{"formula": "FeTi4", "sg": "I4/m, No. 87", "case": "at a pressure of 6 GPa", "xc": "DFT-r2SCAN", "lowest zone-center optical phonon frequency (negative if imaginary) [cm⁻¹]": 92.50}
{"formula": "V3W2", "sg": "Fmmm, No. 69", "case": "fixed Ta2V3 cell", "xc": "DFT-HSE06", "remark": "without LO-TO splitting", "highest-frequency Γ mode without LO–TO splitting [cm⁻¹]": 258}
{"formula": "ordered Nb0.5Ta0.5Al3", "sg": "P4/mmm, No. 123", "xc": "MS-PBEl", "formation enthalpy [eV atom⁻¹]": -0.38}
{"formula": "SnCu2Sb", "sg": "R3m, No. 160", "xc": "HISS", "computed band gap E_g [eV]": 0.00}
{"formula": "CaAu2", "sg": "Imma", "case": "on the lattice of CaZn2", "xc": "DFT-r2SCAN", "average nearest-neighbor distance [Å]": 2.750, "Au-site bond length averaged over the 4 nearest neighbours [Å]": 2.664}
{"formula": "ordered Cs0.25K0.75Cl", "sg": "Cmmm, No. 65", "case": "biaxial ε_∥ = +3%, (010) plane", "xc": "r2SCAN+D4", "V/N [Å3/atom]": 35.6}
{"formula": "Hf3GeO8", "sg": "C2/m", "case": "on the lattice of Ti3GeO8", "xc": "DD-r2SCANH", "remark": "doubtful: the cells may differ in a second way, such as a distortion that only some of them made, so their differences needn't come from the stated change", "computed band gap E_g [eV]": 5.84}
{"formula": "CsTlIn2I4", "sg": "P2/m", "xc": "SevenNet-l3i5 (machine-learned potential)", "formation enthalpy [eV atom⁻¹]": -0.89}